| Formula | Symmetry | System | Functional | Remark | Wavenumber of the lowest-lying optical phonon at the Brillouin zone centre (negative if imaginary) [1/cm] |
|---|---|---|---|---|---|
| Ti2CN | P4/mmm, #123 | - | DFT (PBE) | - | 290.4 |
| lonsdaleite (C) | P63/mmc | +2% biaxial strain in the (0001) plane, other dimensions held | MACE-MPA-0 (machine-learned potential) | - | 564.3 |
| KNaGeF6 | F-43m | -1% biaxial strain in the (001) plane | DFT (PBE) | doubtful | -27.55 |
| Zr3Ge3N8 | R3, #146 | - | DFT (PBE) | - | 55.14 |
| TiCu | P4/nmm, #129 | -3% (001) biaxial strain | PET-MAD-S 1.6 (machine-learned potential) | - | 187.2 |
| Ca3In | Fm-3m | - | CHGNet 0.3.0 (machine-learned potential) | - | 80.18 |
| WFe2B3 | Amm2, #38 | - | SevenNet-l3i5 (machine-learned potential) | - | 108.7 |
| TiWO5 | Amm2, #38 | - | PET-OMAD-S (machine-learned potential) | - | -357.9 |
| GeSi3 | Fmm2, #42 | under uniaxial strain of -1% in the [001] direction | GFN1-xTB (tight binding) | - | 100.8 |
| InGaN2 | P-4m2, #115 | [110]–[001] shear strain: +1.8% | PET-OMat-S (machine-learned potential) | - | 145.7 |
| wurtzite GaP | P63mc | -1% uniaxial strain along [11-20] | SevenNet-0+D3(BJ) (machine-learned potential) | - | 79.73 |
| SrPd2As2 | I4/mmm, #139 | under an applied pressure of 2 GPa | DFT-LDA | - | 37.86 |
| Ni5Co3Al8 | Pmmm | - | SevenNet-l3i5 (machine-learned potential) | - | 92.42 |
| Ge2SSe | R-3m, #166 | - | rev-vdW-DF2 | - | -100.2 |
| Ge3C | P-4m2, #115 | - | DFT (PBE) | - | 99.67 |
| MnAu2 | I4/mmm | at 5 GPa | CHGNet 0.3.0 (machine-learned potential) | - | 76.35 |
| rock-salt SrS | Fm-3m, #225 | under uniaxial strain of +3% in the [001] direction, other dimensions fixed | r2SCAN meta-GGA | - | 143.3 |
| CrTiCN | P4/mmm, #123 | - | PET-OMat-S (machine-learned potential) | not the ground state | -82.75 |
| Sc3YBN5 | R3m, #160 | - | DFT (PBE) | - | -529.1 |
| Li2NbBiO6 | R3 | - | MACE-MPA-0 (machine-learned potential) | - | 101.4 |
| Cd4S3Te | P3m1, #156 | - | r2SCAN meta-GGA | - | 25.98 |
| HfGeO4 | Cmmm, #65 | - | PET-OMat-S (machine-learned potential) | - | 113.2 |
| Sn2GeSi | Pmm2, #25 | -1% (001) biaxial strain | DFT-LDA | - | 46.76 |
| Pb3Se2Te | P-3m1, #164 | -0.75% (0001) biaxial strain | DFT (PBEsol) | - | 45.40 |